Simulation summary

When Si-N cleavage by F⁻(aq) + NH4⁺(aq) in Si(NH2)F2-N(SiH3)2 (SiN cluster model) (with 3 extra water molecules treated explicitly, 1 mol L⁻¹ preassembled etchant, via an associative pathway) is calculated with ωB97M-V/SMD//B3LYP-D4 (remark: this method missed its lab check), the Gibbs energy of the fourth transition state relative to the separated reactants (H transfer, 25 °C) is -25.5 kJ/mol, the Gibbs energy of the fourth intermediate relative to the separated reactants (adduct, 25 °C) is -28.9 kJ/mol, the Gibbs energy of the fifth transition state relative to the separated reactants (Si-N breaks, 25 °C) is -17.9 kJ/mol and the Gibbs energy of the product complex relative to the separated reactants (25 °C) is -72.7 kJ/mol.

When Si–O bond cleavage in Si(OSiH3)F2-OSiH3 (a cluster model of SiO2) by HF2⁻ in aqueous solution (associative attack at 1 molar etchant, with 2 more water molecules included explicitly) is calculated with ωB97M-V/C-PCM//B3LYP-D4 (remark: this method missed its lab check), the Gibbs energy of the fourth transition state relative to the separated reactants (Si-O breaks, 25 °C) is 4.9 kJ/mol and the Gibbs energy of the product complex relative to the separated reactants (25 °C) is -4.9 kJ/mol.

We ran LC-ωPBE-D3(BJ)/SMD//B3LYP-D4 on hydrolytic Si–N scission mediated by aqueous H3PO4 in a Si(NH2)3-NHSiH3 cluster representing silicon nitride (associative attack at 1 molar etchant, with 3 more water molecules included explicitly) (remark: this method missed its lab check) and found that its Gibbs energy of the fourth transition state relative to the separated reactants (H transfer, 25 °C) is -40.6 kJ/mol, its Gibbs energy of the fourth intermediate relative to the separated reactants (adduct, 25 °C) is -51.0 kJ/mol and its Gibbs energy of the fifth transition state relative to the separated reactants (Si-N breaks, 25 °C) is -33.0 kJ/mol.

When H3PO4-induced splitting of Zr(OH)3-OZr(OH)3 (ZrO2 model cluster) at its Zr–O bond under aqueous conditions (microsolvated with 1 extra explicit H₂O, c(etchant) = 1 mol L⁻¹, new group adds to the metal first) is calculated with LC-ωPBE-D3(BJ)/SMD//B3LYP-D4 (remark: this method missed its lab check; includes the metal's uptake of water; the metal may hold too few waters; forms with a further bridge, which can be much lower, were left out), the Gibbs energy of the fourth transition state relative to the separated reactants (Zr-O breaks, 25 °C) is -64.7 kJ/mol and the Gibbs energy of the product complex relative to the separated reactants (25 °C) is -72.6 kJ/mol.

We ran ωB97M-V/C-PCM//B3LYP-D4 on aqueous HF scission of the Si-O bond of Si(OH)2-O within the cyclic cluster Si(OH)2O(SiH2O)3, a SiO2 model (associative attack at 1 molar etchant, with 3 more water molecules included explicitly) (remark: this method missed its lab check) and found that its Gibbs energy of the fourth transition state relative to the separated reactants (Si-O breaks, 25 °C) is 45.3 kJ/mol.